compound; method; shortest film–substrate distance [Å]; interfacial dipole energy [eV]
hexagonal Hf(0001) on tetragonal BaTiO3(100); r2SCAN+rVV10; 2.09; 0.331
Fm-3m YP(100) on P-3m1 La2O2Se(01-11); r2SCAN+rVV10; 2.27; 0.739
face-centered cubic Al(100) on cubic SrO(100), fit 2; r2SCAN+rVV10; 1.80; 2.92
fcc Cu(111) on rhombohedral CaPtF6(12-32); r2SCAN+rVV10; 2.03; -1.16
Fm-3m Pt(111) on P21/c PrCuS2(001); r2SCAN+rVV10; 2.22; 0.899
cubic HfN(100) on C-type Lu2Si2O7(010); r2SCAN+rVV10; 2.22; 1.09
P63/mmc Nd(0001) on R-3 BaSnF6(11-20); r2SCAN+rVV10; 2.25; -0.723
Fd-3m Bi2Ru2O7(110) on R3m GeTe(11-20); r2SCAN+rVV10; 1.84; 0.146
Cu3Au-type HfIr3(100) on wurtzite-stannite Cu2MgSiS4(010); r2SCAN+rVV10; 2.27; 0.424
hexagonal PtSb(10-10) on tetragonal SnO2(100); r2SCAN+rVV10; 2.09; -1.43
orthorhombic NiGe(101) on InSe(0001) (P-6m2); r2SCAN+rVV10; 2.38; 0.179
orthorhombic ScGe2(010) on orthorhombic Zn2SnO4(001) [spinel (100)]; r2SCAN+rVV10; 1.91; -0.901
fcc Cu(100) on cubic BaS(100); r2SCAN+rVV10; 2.44; 2.25
trigonal NiTe2(0001) on tetragonal LaCuOS(001); r2SCAN+rVV10; 2.48; 0.328
hexagonal MoP(10-10) on rutile-type CoF2(100), fit 4; r2SCAN+rVV10; 2.36; -0.922
face-centered cubic Pt(100) on rhombohedral CuGaO2(01-12); r2SCAN+rVV10; 2.15; 0.970